When Tl on a lattice site in diamond cubic silicon (space group Fd-3m) (charge 0, spin 1/2, about C3v symmetry, nucleus: Si with 4 Si at 2.35 to 2.36 Å, 7.89 Å from the atom with the most spin, mean of 3 alike) is calculated with PBEsol on HSE06 geometries (remark: probably depends on the cell's size; the isotropic part lacks core polarization), the isotropic part of the ²⁹Si hyperfine tensor is -2.06 MHz and the axial component b of the ²⁹Si hyperfine tensor (A∥ = a + 2b) is -1.42 MHz.